First-principles data

formula, symmetry, system, theory, result
Mo₃TeS₅, "Cmc2₁, orthorhombic", -, r2SCAN+rVV10, shear modulus 35 GPa; Young's modulus 86 GPa
LaMgGa, "P6̄2m, hexagonal", -, r2SCAN, net moment 0.0 μB per atom
(101) Mg₁₅Te₄Se₁₁ surface, "P2₁, monoclinic", -, r2SCAN, surface energy 0.4 J/m²
HgBe₇Te₈, "C2, monoclinic", -, r2SCAN, bulk modulus 56 GPa
Ni₇Ge₃, "Cmmm, orthorhombic", -, r2SCAN, energy of formation -0.2 eV per atom
Ba2Nb4O7, I4/mmm, -, r2SCAN, bulk modulus 163 GPa
LiSr₄BiTe₃, "Pbcm, orthorhombic", neutral Te vacancy, r2SCAN+rVV10, change of the net moment by a vacancy 0.00 μB
CaSnAs₂, "R3̄m, rhombohedral", -, r2SCAN+rVV10, bulk modulus 64 GPa